First-principles data

1. bare (100)-oriented copper surface, surface Cu atom (bonded to 8 Cu, and to Cl of the adsorbate; 0.1 Å above the adsorbate-free surface's top heavy atom) beside intact adsorbed SiMe3Cl, surface concentration Γ = 0.99 nm⁻²: r2SCAN+rVV10 shortest Cu–Cu bond 2.52 Å, longest Cu-Cu bond distance 2.55 Å, surface–adsorbate Cu–Cl bond length 2.55 Å